DFT results

formula  symmetry  functional  result
potassium metaborate  R3̄c, #167  r2SCAN  magnitude of e²qQ/h at the B site 2.40 MHz; highest-frequency B NQR line 1.31 MHz
ZrCuAu  I4mm, #107  r2SCAN  magnitude of e²qQ/h at the Cu site 7.29 MHz; highest-frequency Cu NQR line 3.64 MHz
ScPd₆Ga₂  C2/m, #12  r2SCAN  magnitude of e²qQ/h at the Ga site 6.32 MHz; highest-frequency Ga NQR line 3.16 MHz
SrPtBr₄  I4̄m2, #119  r²SCAN+rVV10  magnitude of e²qQ/h at the Br site 296 MHz; highest-frequency Br NQR line 156 MHz